Simulation summary

CH₂CHCCH on Al-terminated θ-CuAl₂(001)
functional: rev-vdW-DF2
minimum bond length from adsorbed-species carbon to surface aluminum: 1.99 Å
longest C-H bond length in the adsorbate: 1.11 Å
d_max(C-C) within the adsorbate: 1.49 Å

adsorbed CH₃CH₂CH₂ on Al-terminated Al₃Ta(110)
functional: rev-vdW-DF2
minimum bond length from adsorbed-species carbon to surface aluminum: 2.03 Å
C–C bond length in the adsorbate: 1.53 Å

cyclo-C(CH₂CH₃)CH₂CH₂CH₂CH₂ adsorbed on the Al/Ni-terminated NiAl(110) surface
functional: rev-vdW-DF2
minimum bond length from adsorbed-species carbon to surface aluminum: 2.09 Å
d_max(C-C) within the adsorbate: 1.55 Å

cyclo[CCCHCHCH] adsorbed on Al/Sc-terminated Al3Sc(111) precovered with 13.8 Al per nm², 1.16 nm² surface supercell
functional: rev-vdW-DF2
remark: the surface itself rearranges; an adsorbed state may be short-lived
minimum bond length from adsorbed-species carbon to surface aluminum: 2.00 Å
d_max(C-C) within the adsorbate: 1.46 Å
carbon–hydrogen bond length in the adsorbate: 1.09 Å

adsorbed CH₃CHO on Al-terminated RuAl(100)
functional: rev-vdW-DF2
minimum bond length from adsorbed-species carbon to surface aluminum: 2.06 Å
minimum bond length from adsorbed-species oxygen to surface aluminum: 1.77 Å
longest C-H bond length in the adsorbate: 1.11 Å
C–C bond length in the adsorbate: 1.52 Å
carbon–oxygen bond length in the adsorbate: 1.45 Å

CH₂CCCHCHC adsorbed on the Al/Ir termination of IrAl(110)
functional: rev-vdW-DF2
minimum bond length from adsorbed-species carbon to surface aluminum: 2.00 Å
minimum bond length from adsorbed-species carbon to surface iridium: 2.02 Å
d_max(C-C) within the adsorbate: 1.41 Å

CH₃NCH₂ adsorbed on Al-terminated γ-TiAl(110)
functional: rev-vdW-DF2
minimum bond length from adsorbed-species carbon to surface aluminum: 2.18 Å
minimum bond length from adsorbed-species carbon to surface titanium: 2.38 Å
minimum bond length from adsorbed-species hydrogen to surface titanium: 2.02 Å
minimum bond length from adsorbed-species nitrogen to surface aluminum: 1.93 Å
minimum bond length from adsorbed-species nitrogen to surface titanium: 2.20 Å
longest C-H bond length in the adsorbate: 1.15 Å

CF₂ on an a-Al₂O₃ surface with an OH density of 7.2 nm⁻², molecular adsorption, coverage 0.90 nm⁻²
functional: r2SCAN+rVV10
remark: one small patch, and a learned potential made the glass; the surface is metastable, as it has a lower form; at best metastable, as a reacted form is lower in r2SCAN+rVV10; a bond of the surface opens
min. d(C–Al), adsorbate C to surface Al: 2.00 Å
min. d(C–O), adsorbate C to surface O: 1.37 Å
maximum adsorption-induced C–F bond length change: 0.099 Å

CH2CCHCC adsorbed on Al/Rh-terminated RhAl(110)
functional: rev-vdW-DF2
minimum bond length from adsorbed-species carbon to surface aluminum: 1.99 Å
minimum bond length from adsorbed-species carbon to surface rhodium: 2.11 Å
d_max(C-C) within the adsorbate: 1.47 Å
longest C-H bond length in the adsorbate: 1.10 Å

SiMe4 adsorbed on bare AlN(10-10), molecular adsorption, coverage 1.08 nm⁻²
functional: r2SCAN+rVV10
remark: at best metastable, as a reacted form is lower in r2SCAN+rVV10
min. d(C–Al), adsorbate C to surface Al: 2.53 Å
maximum adsorption-induced C–H bond length change: 0.019 Å
maximum adsorption-induced Si–C bond length change: -0.012 Å

Ti(CH2)(CH3)Cp2 adsorbed on Al-terminated Al3Ti(110)
functional: rev-vdW-DF2
minimum bond length from adsorbed-species carbon to surface aluminum: 2.02 Å
longest Ti-C bond length in the adsorbate: 2.41 Å
d_max(C-C) within the adsorbate: 1.43 Å